Simulation summary

bare Al(111), surface Al atom (bonded to 4 Al, and to C of the adsorbate; 0.4 Å above the adsorbate-free surface's top heavy atom; one of 2 alike) beside the adsorbed product of the step Et* → CH2=CH2* + H* (earlier: Et is adsorbed alone), coverage 0.91 per nm² / r2SCAN+rVV10 (remark: the product may have lower forms) / shortest bond length Al-Al: 2.76 Å / longest bond length Al-Al: 2.93 Å / bond length Al-C (to the adsorbate): 2.04 Å